Calculated properties

Within DFT-HSE06, tetragonal Mg2NbPd3 in P4/mmm, tetragonal (remark: without LO-TO splitting) is found to have a top optical phonon of 294 cm⁻¹.

rhombohedral MgZrN2 in R-3m, rhombohedral was studied in GW (G₀W₀@r²SCAN), where its calculated band gap equals 1.86 eV.

Within B1WC, tetragonal Hg2GeSiAs4 in I-4, tetragonal (uniaxially strained by -2% along [001]) is found to have an energy relative to the unstrained cell of 1.717 meV/atom and a uniaxial stress, positive in tension of -1.063 GPa.

orthorhombic Cu2CdSiS2Se2 in Fmm2, orthorhombic (at 1 GPa) was studied in DFT-HSE06, where its calculated band gap equals 1.94 eV.

Within SevenNet-l3i5 (machine-learned potential), NaBi2TaO6 in R3 is found to have an energy of formation of -1.91 eV per atom.

cubic ZrIr2Zn in Fm-3m, cubic (keeping the ZrCu2Zn lattice) was studied in DFT-PBEsol, where its electron-phonon coupling constant λ equals 0.046 and its electrons' mean free path at 300 K equals 60.30 nm.

Within PET-OMAD-S (machine-learned potential), orthorhombic MgZn3Se2Te2 in Amm2, orthorhombic is found to have a bulk modulus of 50 GPa.

Within DFT-PBEsol, tetragonal Cu4ZrS4 in I-42m, tetragonal is found to have an elastic Debye temperature of 352.1 K.

cubic Y3Mg in Pm-3m, cubic (keeping the Y3Al lattice) was studied in OFR2, where its density of states within about 0.2 eV of the Fermi level equals 1.478 states/eV per atom and its mean Fermi velocity equals 2.285 10⁵ m/s.

Within DFT-r2SCAN, TaNiCuSi2 in I-4m2 is found to have a density of states within about 0.2 eV of the Fermi level of 0.194 states/eV per atom.

Within DFT-PBEsol, tetragonal Cs2CaMgP2 in P-4m2, tetragonal is found to have a lowest optical phonon at the zone centre (negative if imaginary) of 54.73 cm⁻¹, a mean electronic relative permittivity of 6.473, a mean lattice thermal conductivity at 300 K of 1.495 W/(m K), a lattice thermal conductivity across the c axis at 300 K of 1.835 W/(m K), a lattice thermal conductivity along the c axis at 300 K of 0.816 W/(m K) and a mean lattice thermal conductivity at 300 K with a single isotope of each element of 1.504 W/(m K).

Within DFT-r2SCAN, orthorhombic HfAuIn in Cmcm, orthorhombic is found to have a density of states within about 0.2 eV of the Fermi level of 0.368 states/eV per atom and an energy relative to the F-43m structure of 134.4 meV/atom.

Within DFT-PBEsol, tetragonal FrRb2TaO4 in I-42m, tetragonal (-2% isotropic strain within the (001) plane) is found to have a volume of 23.3 Å³ per atom.

Within DFT-PBEsol, tetragonal CaSc2Au3 in P4/mmm, tetragonal is found to have a lowest optical phonon at the zone centre (negative if imaginary) of 49.84 cm⁻¹.

Within DFT-HSE06, orthorhombic MgCd2Zn3Se6 in Pmm2, orthorhombic is found to have a calculated smallest direct gap of 2.103 eV.

Within HSE12, rhombohedral YInCO in R-3m, rhombohedral is found to have a mean electron mass of 0.30 electron masses.

Within DD-RSH-CAM+SOC, orthorhombic Sr2K2AsPO8 in Amm2, orthorhombic is found to have a calculated band gap of 8.50 eV.

Within DFT-r2SCAN, trigonal InGa5P3Sb3 in P3m1, trigonal is found to have a lattice constant a of 4.140 Å, a lattice constant c of 20.52 Å, a density of 5.025 g/cm³ and a mean distance to the nearest neighbour of 2.479 Å.

Within MACE-MPA-0 (machine-learned potential), CsBe4P3 in P4/mmm (+1% uniaxial strain along [100]) is found to have an energy relative to the unstrained cell of 0.684 meV/atom and a uniaxial stress, positive in tension of 1.265 GPa.

As measured, BeS (zincblende, F-43m) has a formation enthalpy of -56 kcal/mol, or -1.21 eV/atom (298.15 K, solution calorimetry). wurtzite BeS in P6_3mc, hexagonal was studied in RPA@r²SCAN, where its energy of formation equals -1.39 eV per atom.

In2BNAs2 in P3m1 was studied in DFT-PBEsol, where its bulk modulus equals 81 GPa.

Within DFT-r2SCAN, monoclinic V4CN3 in P2/m, monoclinic is found to have a mean distance from the V site to its 6 nearest neighbours of 2.052 Å.

monoclinic In3AlAs3Sb in Pm, monoclinic was studied in DFT-HSE06, where its mean electron mass equals 0.04 electron masses.

Within DFT (LDA), orthorhombic SrLaAgSe3 in Cmcm, orthorhombic is found to have a calculated smallest direct gap of 1.754 eV.